At the PBEsol+SOC level, Ni2O8V2Zn (Cmce, No. 64) shows a net magnetic moment μ of 0.31 μ_B/atom.